When Li substituting for Hg (next to 3 S and 1 Te) in Hg2STe [R3m] (1 in 14) is calculated with PBE+D3(BJ), the density of electronic states g(E) within roughly 0.4 eV on either side of the Fermi level is 0.146 states/eV per atom. We ran DFT-PBEsol on Si5C3Ge2 [No. 8] and found that its unit-cell edge length a is 5.665 Å, its b is 3.269 Å and its unit-cell edge length c is 14.82 Å.